First-principles data

Formula & Space group & System & Method & Result \\
\hline
hexagonal ZrZn2Ga & P63/mmc, #194 & - & DFT-PBEsol & density of states within about 0.2 eV of the Fermi level 0.610 states/eV per atom \\
cubic Zr3Pd & Pm-3n, #223 & - & DFT-HSE06 & density of states within about 0.2 eV of the Fermi level 0.881 states/eV per atom; shear modulus (Hill average) 23.67 GPa; Young's modulus (Hill average) 66.65 GPa; elastic constant C11 187.9 GPa; elastic constant C12 87.34 GPa; elastic constant C44 13.53 GPa \\
orthorhombic ZrPdSi & Pnma, #62 & +1.5% equibiaxial strain in (001) & DFT-HSE06 & calculated band gap 0.00 eV \\
monoclinic Mg3CdPbSeTe4 & Cm, #8 & - & DFT-r2SCAN & transverse speed of sound in a polycrystal 0.966 km/s; elastic Debye temperature 100.0 K \\
orthorhombic W2Co3PtNi2 & Pmm2, #25 & constrained to the Fe2Co3PtNi2 lattice & DFT-HSE06 & density of states within about 0.2 eV of the Fermi level 0.656 states/eV per atom \\
tetragonal CoFe3Ni4 & P4/mmm, #123 & under +1.5% shear between [100] and [001] & AM05 & net magnetic moment 1.48 μB per atom \\
monoclinic ordered In0.4Al0.2Ga0.4P0.8As0.2 & Cm, #8 & +1.2% strain applied along the [100] axis & DFT-HSE06 & longest distance from In to its first shell of neighbours 2.622 Å; mean transverse strain -0.281 % \\
monoclinic Mg2MnCl6 & C2/m, #12 & opposite spins on successive (110) layers & DFT (LDA) & largest spin moment on one atom 4.554 μB \\
rhombohedral Sr3Bi2O4Te2 & R-3m, #166 & - & SevenNet-l3i5+D3(BJ) (machine-learned potential) & formation energy -1.72 eV per atom \\
tetragonal Fe5AlSi4 & P4/mmm, #123 & - & PET-OMat-S (machine-learned potential) & formation energy -0.49 eV per atom \\
orthorhombic HfTi2N2 & Immm, #71 & - & vdW-DF3-opt1 & formation energy -1.76 eV per atom \\
monoclinic ordered Y3Sc0.5In0.5N4 & P2/m, #10 & -1.6% strain applied along the [100] axis & DFT-PBEsol & mean electron effective mass 0.22 electron masses \\